Simulation summary

ordered GeSe₀.₅Te₀.₅ [Pmc2₁, #26], 2D sheet, number of layers: 2
functional: SCAN
remark: doubtful: the cells may differ in a second way, such as a distortion that only some of them made, so their differences needn't come from the stated change
ionization potential: 4.39 eV